| crystal | case | theory | remark | E_CBM − ε(+2/0), each charge state in its own ground-state site [eV] |
|---|---|---|---|---|
| an O vacancy in amorphous InGaZnO4 (cooled at 270 K/ps) | 168-atom sample no. 7 | HSE06 (relaxed in HSE06) | a learned potential made the glass; not checked against measurements; the RPA puts such levels lower in energy; corrected for the glass's own relaxation | -0.21 |